Computed values

MgS (F-43m)
functional: OFR2
calculated smallest direct gap: 3.705 eV

Sn3Pb3S4Se2 (#156), +2% uniaxial strain along [0001], other dimensions held
functional: B3PW91
calculated smallest direct gap: 1.043 eV

wurtzite cadmium sulfide (#186), +4.5% biaxial strain in the (0001) plane
functional: HSE06
calculated smallest direct gap: 2.008 eV
observed: unstrained CdS (P63mc): band gap = 2.4 eV (bulk)

ZnMg3O4 (#47)
functional: HSE06
calculated smallest direct gap: 5.408 eV

Cu3CsS2 (#12)
functional: r2SCAN0
calculated smallest direct gap: 2.715 eV

GaHg2AgSe2S2 (#8)
functional: HISS
calculated smallest direct gap: 1.072 eV
hole mass (harmonic mean over directions): 0.365 m_e

Mg2SrBa3S6 (#8)
functional: HSE06
calculated smallest direct gap: 3.314 eV

zinc-blende AlAs (F-43m), -2% biaxial strain in the (111) plane
functional: PBEsol
calculated smallest direct gap: 1.972 eV
observed: unstrained AlAs (zincblende, F-43m): smallest direct gap = 3.03 eV (300 K, excitonic gap, photoluminescence)

Mg2Cd2SeTe3 (#160)
functional: GW (G₀W₀@r2SCAN)
calculated smallest direct gap: 2.229 eV

LaLuO3 (lanthanum lutetium oxide) (#148)
functional: GAM
calculated smallest direct gap: 3.458 eV
observed: LaLuO3 (perovskite, Pnma): optical gap = 5.6 eV

Sc3GaN4 (Cmmm), -0.5% biaxial strain in the (010) plane
functional: PBEsol
calculated smallest direct gap: 0.403 eV

Mg5ZnO6 (P-4m2), at 1.5 GPa
functional: HSE06
calculated smallest direct gap: 3.997 eV

B2 barium telluride, -1% biaxial strain in the (001) plane
functional: LDA
calculated smallest direct gap: 0.867 eV

zinc-blende cadmium selenide (#216)
functional: HSE06
calculated smallest direct gap: 1.504 eV
observed: band gap = 1.7 eV (sphalerite, 300 K, direct)

HfCdCu2Se2Te2 (#42), +1% biaxial strain in the (001) plane
functional: mTASK
calculated smallest direct gap: 1.310 eV

SnSi3 (C2/m)
functional: HSE06
calculated smallest direct gap: 0.789 eV